Simulation summary

[HSE06] ZnTe (zinc telluride) (space group P6_422): calculated band gap Eg = 1.34 eV [experiment: ZnTe (F-43m): band gap = 2.3 eV (bulk)]
[PBEsol+U] H4FeO2Br2 (space group C2/m): magnetic moment per atom = 0.44 Bohr magnetons per atom
[SCAN+rVV10] CsBaP (space group P4/nmm): electron band mass = 0.34 m_0
[HSE06] RbGdIn2I6 (space group R3) (remark: without LO-TO splitting): highest phonon wavenumber at q = 0 (without LO–TO splitting) = 124 1/cm